Simulation summary

formula, system, theory, remark, "molecular adsorption energy, E(surface + molecule) − E(surface) − E(molecule) [eV]"
bare (100) face of TiN, "Mo(CO)6 adsorbed on a full inhibitor layer of methanesulfonic acid (bound by MeSO3H → CH3SO3* + ½ H2; 5.6 per nm²), less one molecule per cell,, 1.78 nm² cell", r2SCAN+rVV10, not checked against measurements, -0.85